Computed values

Q: What does DFT (PBEsol) give for CaMg2Hg2 [I4/mmm]?
A: The mean atomic volume is 24 A^3/atom.

Task: estimate the r2SCAN meta-GGA result for trigonal Ta$_{2}$SrBa$_{3}$Se$_{9}$ [P$\bar{3}$m1].
Answer: mean atomic volume 31 A^3/atom

Q: What does DFT (PBEsol) give for Zn3S2Se [I-4m2] (-0.5% biaxial strain in the (100) plane)?
A: The mean atomic volume is 20 A^3/atom.

Task: estimate the DFT (PBEsol) result for cubic AlBa$_{3}$O [Pm$\bar{3}$m].
Answer: mean atomic volume 31 A^3/atom

Task: estimate the r2SCAN+D3(BJ) result for monoclinic TiZr$_{3}$P$_{2}$Se$_{4}$ [Pm].
Answer: mean atomic volume 21 A^3/atom

Task: estimate the DFT (PBEsol) result for tetragonal HgBeS$_{2}$ [P$\bar{4}$m2].
Answer: mean atomic volume 19 A^3/atom

Q: What does DFT-LDA give for cubic InCuPtMg [F$\bar{4}$3m]?
A: The mean atomic volume is 16 A^3/atom.

Q: What does HSE06 hybrid DFT give for orthorhombic Pt$_{3}$IrMo$_{4}$ [Amm2]?
A: The mean atomic volume is 15 A^3/atom.

Task: estimate the HSE06 hybrid DFT result for tetragonal SnIrCa [P4/nmm] (-1.5% biaxial strain parallel to (001)).
Answer: mean atomic volume 23 A^3/atom

Q: What does DFT (PBEsol) give for CoAlRuCu [I4/mmm]?
A: The mean atomic volume is 12 A^3/atom.

Q: What does HSE06 hybrid DFT give for tetragonal AgPtZr$_{4}$ [P4/mmm]?
A: The mean atomic volume is 21 A^3/atom.

Q: What does HSE06 hybrid DFT give for trigonal Si$_{2}$MoVN$_{4}$ [P3m1]?
A: The mean atomic volume is 11 A^3/atom.